DFT results

With transition-state theory on ωB97M-V//r2SCAN+rVV10, we obtain for the reaction O-H* + SiH(NMe2)3 → O-Si(NMe2)3* + H2 (SiH(NMe2)3 = tris(dimethylamino)silane) on methylated a-SiO2 (SiOCH model) with 2.8 Si-CH3 and 1.4 OH per nm² (1.45 nm² cell, gas at 10 Pa) (remark: r2SCAN+rVV10 missed its lab check on sticking probabilities; one patch of a glass that a learned potential made; the slab may have a lower form; with estimated vibrations) a log10 of the site-normalised net rate (s⁻¹) at 150 °C, parallel reactions not considered of -15.3, a log10 of the site-normalised net rate (s⁻¹) at 250 °C, parallel reactions not considered of -13.0, a log10 of the site-normalised net rate (s⁻¹) at 350 °C, parallel reactions not considered of -11.4 and a log10 of the site-normalised net rate (s⁻¹) at 450 °C, parallel reactions not considered of -10.3.